DFT results

When a Ca-for-Ga substitution in GaN (overall spin moment 1 μB when the defect charge is 0, 0 μB when it is -1) is calculated with HISS (remark: such values missed their lab check), the FWHM at 0 K of the luminescence from electron capture by a centre of charge 0 is 0.44 eV. When interstitial Sc in diamond cubic Si in Fd-3m (net spin 2 μB at charge +1 and 3 μB at charge 0) is calculated with HISS (remark: the spin is unsure; such values missed their lab check), the FWHM at 0 K of the luminescence from electron capture by a centre of charge +1 is 0.09 eV and the PL FWHM (0 K, hole capture, initial charge 0) is 0.10 eV.